First-principles data

At the r2SCAN meta-GGA level, Fe15GaAl4 (P4/mmm) (remark: metallic, and in good metals electrons carry most of the heat) shows a bulk over shear modulus of 3.62, a longitudinal sound speed of 5.79 km/s, a transverse sound speed of 2.60 km/s, a mean sound speed of 2.93 km/s, a Debye temperature of 381 K and a minimum lattice thermal conductivity of 1.2 W/(m K).

At the r²SCAN+rVV10 shifted to the HSE06 gap level, NaBrO2·3H2O (P-1) shows a refractive index at long wavelengths of 1.58, an electronic permittivity of 2.51, a refractive index at 589 nm of 1.60, a birefringence at long wavelengths of 0.202, a birefringence at 589 nm of 0.219 and a Abbe number of 41.